DFT results

formula & symmetry & case & functional & ionization potential [eV] \\
\hline
KScSe₂ & - & thin film exposing the (112̄0) face, ~14 Å thick, indexed on the ordered crystal's axes, outermost K replaced by Rb & r2SCAN meta-GGA & 4.22 \\
ZrPtSe4 & C2/m & sheet, 1 layer & HSE06+D3 & 5.73 \\